DFT results

lone In ad-atom on Ag(100)
functional: RPBE
remark: the same calculation in r2SCAN+rVV10 missed its lab check on metal adatoms
Eb of the adatom relative to the free atom (negative = bound): -1.995 eV

fivefold-coordinated site on ScF₃(100), reaction Sc(NH2)2* + F* → Sc vacancy + ScF(NH2)2(g) at a top Sc atom (originally bonded to 5 F), 1.62 nm² supercell
functional: rev-vdW-DF2//r²SCAN+rVV10
remark: not checked against measurements; includes a rearrangement of the surface; the vacancy's form may be peculiar to r2SCAN+rVV10
energy to desorb the etch product: 5.41 eV